DFT results

| Crystal | Symmetry | System | Functional | Remark | Result |
|---|---|---|---|---|---|
| CdGePAs | Cc | S_P, 1/8 substitution | r2SCAN | - | energy of substitution 0.2 eV |
| K2NaBi(10-10) slab | P63/mmc | 14.8 Å slab | MS0 | doubtful: it includes the strain energy of another functional's geometry | surface energy σ 0.5 J/m^2 |
| D024 TiPt3 | P63/mmc | V substituting for Ti (site 2 of 2), 1 in 8 | PBEsol | - | average DOS within approximately ±0.4 eV of the Fermi level 0.638 states/eV per atom; spin polarization near EF 19.66 %; total spin magnetic moment of the cell 1.378 μB; maximum spin magnetic moment on a single atom 1.284 μB |
| Pb3SnS4(010) slab | P21/m | 8.3 Å slab | r2SCAN | - | surface energy σ 0.2 J/m^2 |
| V2Pt9Zn | P4/mmm | Vac_Pt^0 (site 1 of 4), pure-element reservoirs, 48-atom supercell | r2SCAN | - | formation enthalpy 1.4 eV |
| Ra2TeH2 | I4/mmm | (101) surface, 8.5 Å film | PBEsol | - | CBM depth below vacuum 0.8 eV |
| BaIn4Ge2 | P42/mnm | - | SOGGA | - | average DOS within approximately ±0.4 eV of the Fermi level 0.475 states/eV per atom |
| sodium acid fluoride | R-3m | Pb_Na, 1/8 substitution | HSE06@PBE | - | calculated widest band gap in the vicinity of the Fermi level 5.457 eV; calculated energy gap between occupied and unoccupied states 1.284 eV; total spin magnetic moment of the cell 1 μB; maximum spin magnetic moment on a single atom 0.202 μB |
| Ag2ZnIn | I4/mmm | Au_Ag, 1/16 substitution | BEEF-vdW | doubtful: it includes the strain energy of another functional's geometry | energy of substitution -0.2 eV |
| NbW2 | P21/m | - | r2SCAN | - | ΘD (elastic) 361.1 K |
| TiAl2 | I41/amd | Co_Ti, 1/8 substitution | HSE06 | doubtful | energy of substitution 1.3 eV |
| SrAgAl2Si(100) slab | Imm2 | 6.3 Å slab | LDA | - | workfunction 4.0 eV |